First-principles data

CoMnNi$_{6}$ [R-3m, #166]; MACE-MPA-0 (machine-learned potential); C$_{11}$ 326.8 GPa; C$_{12}$ 146.2 GPa; C$_{13}$ 89.35 GPa; C$_{33}$ 369.8 GPa; C$_{44}$ 39.41 GPa
GeTi [F-43m, #216]; r²SCAN (remark: doubtful: the cell is unstable against strain in DFT); C$_{11}$ 58.18 GPa; C$_{12}$ 70.66 GPa; C$_{44}$ -3.22 GPa
fluorite-type Al$_{2}$Pt [Fm-3m, #225]; EAM (force field); C$_{11}$ 132.5 GPa; C$_{12}$ 112.2 GPa; C$_{44}$ -21.99 GPa
Pb [Im-3m]; PET-OMAD-S (machine-learned potential) (remark: doubtful: the cell is unstable against strain in DFT); C$_{11}$ 25.62 GPa; C$_{12}$ 46.44 GPa; C$_{44}$ 18.93 GPa
Ga$_{3}$N$_{4}$Sb [P-43m, #215]; PET-MAD-S 1.6 (machine-learned potential) (remark: doubtful: the cell is unstable against strain in DFT); C$_{11}$ 189.6 GPa; C$_{12}$ 107.8 GPa; C$_{44}$ -281.5 GPa
Hg3Bi [Fm-3m]; PET-OMat-S (machine-learned potential); C$_{11}$ 34.17 GPa; C$_{12}$ 37.54 GPa; C$_{44}$ -7.80 GPa
Ba$_{2}$HfS$_{6}$V [P-3m1, #164]; PET-OMat-S (machine-learned potential); C$_{11}$ 72.40 GPa; C$_{12}$ 30.67 GPa; C$_{13}$ 13.99 GPa; C$_{33}$ 77.89 GPa; C$_{44}$ -0.61 GPa
CeSbSi$_{2}$Ti$_{2}$ [P4mm, #99]; MACE-MPA-0 (machine-learned potential); C$_{11}$ 104.5 GPa; C$_{12}$ 67.59 GPa; C$_{13}$ 34.15 GPa; C$_{33}$ 79.22 GPa; C$_{44}$ -22.32 GPa
PdNiIn [P4/nmm]; SevenNet-0 (machine-learned potential); C$_{11}$ 153.6 GPa; C$_{12}$ 139.2 GPa; C$_{13}$ 115.7 GPa; C$_{33}$ 196.4 GPa; C$_{44}$ -161.2 GPa
MoNb [R-3m, #166]; MACE-MPA-0 (machine-learned potential); C$_{11}$ 285.7 GPa; C$_{12}$ 167.8 GPa; C$_{13}$ 141.6 GPa; C$_{33}$ 344.3 GPa; C$_{44}$ 8.56 GPa
PtSi [P2$_{1}$3, #198]; MACE-MPA-0 (machine-learned potential) (remark: doubtful: the cell is unstable against strain in DFT); C$_{11}$ 88.53 GPa; C$_{12}$ 180.6 GPa; C$_{44}$ -4.30 GPa
Pt [Fm-3m]; GFN1-xTB (tight binding); C$_{11}$ 196.6 GPa; C$_{12}$ 192.9 GPa; C$_{44}$ -29.87 GPa [experiment: C11 347 GPa (fcc), C12 251 GPa (cubic, single crystal, 298 K), C44 76.5 GPa (fcc)]
AuCu$_{2}$Sn [Fm-3m, #225]; SevenNet-l3i5 (machine-learned potential); C$_{11}$ 92.79 GPa; C$_{12}$ 110.6 GPa; C$_{44}$ 17.03 GPa
Na2TaNbO6 [R-3]; MACE-MPA-0+D3(BJ) (machine-learned potential); C$_{11}$ 264.4 GPa; C$_{12}$ 84.64 GPa; C$_{13}$ 87.17 GPa; C$_{33}$ 235.2 GPa; C$_{44}$ -0.08 GPa
KNbSe$_{3}$ [R3m, #160]; GGA-PBE (remark: doubtful: the cell is unstable against strain in DFT); C$_{11}$ 60.90 GPa; C$_{12}$ 34.73 GPa; C$_{13}$ 22.23 GPa; C$_{33}$ 51.33 GPa; C$_{44}$ -12.37 GPa
HgPbSTe [R3m, #160]; PET-OMat-S (machine-learned potential); C$_{11}$ 44.03 GPa; C$_{12}$ 23.30 GPa; C$_{13}$ 14.10 GPa; C$_{33}$ 27.76 GPa; C$_{44}$ -5.63 GPa